With PBEsol, we obtain for SrCuSi (P-6m2) (wavelength: 555, thickness: 10) a difference in reflectivity between polarization directions at a wavelength of 555 nm of 44 points.
With r²SCAN, we obtain for K3Ba5Cu10Te16 (P4mm) (wavelength: 555, thickness: 200) a difference in reflectivity between polarization directions at a wavelength of 555 nm of 14 points.